DFT results

Task: estimate the DFT-HSE06 result for a (10-11)-oriented surface of Ca5Pb3 (P63/mcm, #193) (10.4 Å film) (remark: doubtful: it includes the strain energy of another functional's geometry).
Answer: surface energy 0.57 J/m^2

Task: estimate the DFT-HSE06 result for a (110)-oriented surface of Sr2Zn3 (Cmce, #64) (9.9 Å film) (remark: doubtful: it includes the strain energy of another functional's geometry).
Answer: surface energy 0.59 J/m^2

Q: What does SevenNet-l3i5 (machine-learned potential) give for a (10-10)-oriented surface of In6N3PAs2 (P31m, #157) (5.8 Å film)?
A: The surface energy is 0.40 J/m^2.

Q: What does SCAN+rVV10 give for a (110)-oriented surface of ScZrZn2 (P4/mmm, #123) (11.5 Å film) (remark: doubtful: it includes the strain energy of another functional's geometry)?
A: The surface energy is 1.72 J/m^2.